{"compound": "Al2Cd15Mg2Si6O32", "space_group": "P-1, #2", "system": "neutral Cd monovacancy", "method": "DFT-r2SCAN", "change of the net moment by a vacancy [μB]": 1.88}
{"compound": "V4Ta2Ti3C6", "space_group": "C2/m, #12", "system": "neutral C monovacancy", "method": "DFT-r2SCAN", "change of the net moment by a vacancy [μB]": 0.00}
{"compound": "TaZr8NaC8Sb2", "space_group": "P3m1, #156", "system": "neutral Na monovacancy", "method": "DFT-r2SCAN", "change of the net moment by a vacancy [μB]": 0.00}
{"compound": "Hf2Sc2MnN5", "space_group": "C2/m, #12", "system": "neutral N monovacancy", "method": "DFT-r2SCAN", "change of the net moment by a vacancy [μB]": 1.55}
{"compound": "Mo2ZnO7", "space_group": "P21/c, #14", "system": "neutral O monovacancy", "method": "DFT-r2SCAN", "change of the net moment by a vacancy [μB]": 0.00}
{"compound": "Al2Co3Si3O12", "space_group": "Ia-3d, #230", "system": "neutral O monovacancy", "method": "r2SCAN+U", "change of the net moment by a vacancy [μB]": 0.00}
{"compound": "stillwellite-type BaBAsO5", "system": "neutral O monovacancy", "method": "DFT-r2SCAN", "change of the net moment by a vacancy [μB]": 0.00}
{"compound": "barium nickel trioxide", "space_group": "P63/mmc, #194", "system": "neutral O monovacancy", "method": "DFT-r2SCAN", "change of the net moment by a vacancy [μB]": 2}
{"compound": "Sm2Ge2O7", "space_group": "Fd-3m", "system": "neutral O vacancy", "method": "DFT-r2SCAN", "remark": "4f moments left out", "change of the net moment by a vacancy [μB]": 0.00}
{"compound": "Al4La3SrO12", "space_group": "P4/mmm, #123", "system": "neutral O monovacancy", "method": "r2SCANh", "change of the net moment by a vacancy [μB]": 0.00}
{"compound": "Cu2ZnSiTe2Se2", "space_group": "C2", "system": "neutral Te vacancy", "method": "DFT-r2SCAN", "change of the net moment by a vacancy [μB]": 0.00}
{"compound": "CdZn3Te4", "space_group": "P-43m", "system": "neutral Te vacancy", "method": "r2SCAN+rVV10", "change of the net moment by a vacancy [μB]": 0.00}
{"compound": "Mg5Tl2In12Si5As4P20", "space_group": "I-42m", "system": "neutral Mg vacancy", "method": "DFT-r2SCAN", "change of the net moment by a vacancy [μB]": 1.36}
{"compound": "Pb8LiK7O12", "space_group": "R3, #146", "system": "neutral Pb monovacancy", "method": "DFT-r2SCAN", "change of the net moment by a vacancy [μB]": 0.45}
{"compound": "cadmium oxyorthosilicate", "space_group": "P4/nmm, #129", "system": "neutral O monovacancy", "method": "DFT-r2SCAN", "change of the net moment by a vacancy [μB]": 0.00}
{"compound": "MgBi2Te4", "space_group": "C2/m, #12", "system": "neutral Mg monovacancy", "method": "r2SCAN+rVV10", "change of the net moment by a vacancy [μB]": 0.00}